Computed values

## rhombohedral SrCa$_2$TeO$_6$ (No. 148)
HSE06 results
computed minimum direct band gap: 5.705 eV
polycrystalline shear modulus in the Voigt-Reuss-Hill approximation: 58.25 GPa
Hill-averaged Young's modulus: 147.9 GPa
c$_{11}$: 204.5 GPa
c$_{12}$: 80.63 GPa
c$_{13}$: 53.99 GPa

## orthorhombic BaMgSeS (No. 25)
PBEsol results
computed electronic band gap: 2.04 eV

## tetragonal NiCu$_4$ (No. 87), -1.2% biaxial strain in the (001) plane
PET-OMAD-S (machine-learned potential) results
strain-induced change in total energy: 1.623 meV per atom
mean in-plane stress σ$_∥$ (positive = tensile): -2.041 GPa

## tetragonal Mg$_3$Zn$_2$Se$_5$ (No. 119)
optB88-vdW results
average volume per atom: 25.4 Å³/atom

## tetragonal Mg$_2$ZnN$_2$ (No. 139), -3.6% biaxial strain in the (100) plane, other dimensions held
LDA results
strain-induced change in total energy: 38.15 meV per atom
mean in-plane stress σ$_∥$ (positive = tensile): -15.88 GPa

## cubic CaCu$_4$In (No. 216), -0.75% uniaxial strain along [001]
r²SCAN results
average volume per atom: 15.4 Å³/atom

## tetragonal Ti$_4$PtLi (No. 123), -1.6% biaxial strain in the (110) plane
r²SCAN results
average volume per atom: 16.4 Å³/atom

## rhombohedral CaLaAsTe (No. 160)
PBEsol results
c$_{13}$: 35.88 GPa
c$_{33}$: 77.66 GPa
c$_{44}$: 38.44 GPa
polycrystalline Poisson's ratio ν (Hill average): 0.251
longitudinal sound speed in the polycrystalline material: 4.198 km/s
polycrystalline shear wave velocity: 2.422 km/s

## triclinic BeCu$_2$SnSe$_3$S (No. 1)
SevenNet-0 (machine-learned potential) results
compression modulus: 63 GPa

## tetragonal Mg$_2$IrSi$_2$ (No. 127)
r2SCAN+SOC results
density of states N(E) averaged over approximately E$_F$ ± 0.2 eV: 0.139 states/eV per atom

## Ag2Sb2O7 (C2/m)
PBEsol+D3(BJ) results
density of states N(E) averaged over approximately E$_F$ ± 0.4 eV: 0.326 states/eV per atom

## tetragonal TaVPt$_2$ (No. 123)
HISS results
computed electronic band gap: 0.00 eV